Calculations on CuZn2GaTe4 in I-42m, No. 121 with HSE06 with spin-orbit coupling where it matters, averaged at 300 K, over all directions yield a mean hole mass in HSE06 of 0.42 mₑ.
With HSE06 with spin-orbit coupling where it matters, averaged at 300 K, over all directions, we obtain for CaAl2Si2-type BaCd2As2 in P-3m1, No. 164 a mean hole mass in HSE06 of 0.33 mₑ.
Calculations on stannite Cu2ZnGeS4 in I-42m with HSE06 with spin-orbit coupling where it matters, averaged at 300 K, over all directions yield a mean hole mass in HSE06 of 0.75 mₑ.
With HSE06 with spin-orbit coupling where it matters, averaged at 300 K, over all directions, we obtain for AgGaTeSe in Cc (carriers: holes) a mean hole mass in HSE06 of 0.40 mₑ.
Calculations on Mg2Cd3Se5 in I-4m2, No. 119 with HSE06 with spin-orbit coupling where it matters, averaged at 300 K, over all directions yield a mean hole mass in HSE06 of 0.99 mₑ.
With HSE06 with spin-orbit coupling where it matters, averaged at 300 K, over all directions, we obtain for ZnGaAsS in R3m, No. 160 a mean hole mass in HSE06 of 0.30 mₑ.
With HSE06 with spin-orbit coupling where it matters, averaged at 300 K, over all directions, we obtain for CdBe4Te5 in I-4, No. 82 (carriers: holes) a mean hole mass in HSE06 of 0.44 mₑ.
With HSE06 with spin-orbit coupling where it matters, averaged at 300 K, over all directions, we obtain for BeGeN2 in Pna21, No. 33 a mean hole mass in HSE06 of 1.25 mₑ.